Calculated properties

r2SCAN predicts that Fe3GaSi2 (P4/mmm) has a density of states within about 0.4 eV of the Fermi energy of 0.555 states/eV per atom and an ω_max(Γ) of the simulation cell of 460.7 1/cm.
PBEsol gives ScBiSbInO6 (R3) (4 GPa) an εs of 31.8.